DFT results

r2SCAN meta-GGA run on Rb3AlO3 in C2/m finished: lattice thermal conductivity along a at 300 K by the Boltzmann equation in r2SCAN = 1.20 W/(m K), lattice thermal conductivity along b at 300 K by the Boltzmann equation in r2SCAN = 0.82 W/(m K), lattice thermal conductivity along c at 300 K by the Boltzmann equation in r2SCAN = 0.98 W/(m K), free path beyond which half of the heat is carried at 300 K by the Boltzmann equation in r2SCAN = 4.6 nm, mean lattice thermal conductivity with one isotope of each element at 300 K by the Boltzmann equation in r2SCAN = 1.04 W/(m K), share of the heat-carrying phonons' scattering that is by four-phonon collisions at 300 K by the Boltzmann equation in r2SCAN = 18.3 %